Calculated properties

At the r2SCAN+U+rVV10 level, Tl2Fe2Br7 (Cm, monoclinic) shows a net magnetic moment of 0.09 μB per atom. According to r²SCAN, NbPt6In (P4/mmm, tetragonal) has a formation energy of -0.62 eV per atom. According to r2SCAN shifted to the HSE06 gap, La3AgGeS7 (P63, hexagonal) has a refractive index at 589 nm (across c) of 2.73 and a refractive index at 589 nm (along c) of 2.69. At the r²SCAN level, La8Nb7O22 (Ccc2, orthorhombic) shows a formation energy of -3.25 eV per atom. At the r2SCAN shifted to the HSE06 gap level, K3Ta3O6(BO3)2 (P-62m, hexagonal) shows an onset of direct absorption at 1 per μm of 5.01 eV, a calculated onset above band gap of 0.78 eV, an onset of direct absorption at 10 per μm of 5.41 eV, a direct absorption at 589 nm of 0.00 per μm and an efficiency of an ideal solar cell 0.5 μm thick by direct absorption of 0.0 %. According to r²SCAN, Hf2Rh3In (P4/mmm, tetragonal) has a unscreened plasma energy of free electrons of 4.64 eV, a least unscreened plasma energy over polarisations of 1.94 eV, a lowest plasmon of 12.48 eV, a sunlight absorbed by an opaque piece of 48 %, a daylight through a 10 nm film of 33 % and a width of hyperbolic range of 0.10 eV. According to HSE, Cs3Ta(O2)4 (I-42m) has a calculated band gap of 5.42 eV. According to r²SCAN, CsMgAsO4 (R-3, rhombohedral) has an elastic constant (C11) of 121 GPa, an elastic constant (C12) of 45.9 GPa, an elastic constant (C13) of 20.2 GPa, an elastic constant (C33) of 62.6 GPa, an elastic constant (C44) of 16.0 GPa and an elastic constant (C14) of 1.9 GPa. At the r2SCAN+rVV10 level, CuInPoSe (I212121, orthorhombic) shows a quadrupole coupling size (In) of 73.5 MHz, a highest NQR line (In) of 12.1 MHz, a field gradient Vzz (Po) of -61.1 ×10²¹ V/m², a field gradient's asymmetry (Po) of 0.48, a field gradient Vzz (Se) of -14.1 ×10²¹ V/m² and a field gradient's asymmetry (Se) of 0.47. At the r²SCAN level, ScTiB4 (Immm, orthorhombic) shows a mean Bader charge (Sc) of 1.57 e, a mean Bader charge (Ti) of 1.54 e and a mean Bader charge (B) of -0.78 e. According to r²SCAN, Ni2RhSb (C2/m) has a mean Bader basin volume (Ni) of 11.3 Å³, a mean Bader basin volume (Rh) of 15.4 Å³ and a mean Bader basin volume (Sb) of 16.2 Å³. At the r2SCAN shifted to the HSE06 gap level, LaGd(PO4)2 (I-4m2) shows a refractive index at 589 nm (across c) of 1.68 and a refractive index at 589 nm (along c) of 1.75. According to r²SCAN, In5Sn (C2/m, monoclinic) has an interband ε2 (3 eV) of 5.3 and an interband ε2 (5 eV) of 1.3. At the r²SCAN level, Ca2AuP2 (C2/m, monoclinic) shows a calculated band gap with spin-orbit coupling of 0.00 eV. At the r2SCAN shifted to the HSE06 gap with spin–orbit coupling level, K2PbSnCl6 (R3) shows a refractive index at 589 nm (across c) of 2.01 and a refractive index at 589 nm (along c) of 1.96. According to r²SCAN, SrMgZnIn2 (I-4m2) has an electrons per atom (filled shells, Zn 3d) of 10, a band centre from the Fermi level (filled shells, Zn 3d) of -7.19 eV, an electrons per atom (filled shells, In 5s) of 1.5, a band centre from the Fermi level (filled shells, In 5s) of -5.60 eV, an electrons per atom (filled shells, In 5p) of 3.2 and a band centre from the Fermi level (filled shells, In 5p) of -1.86 eV.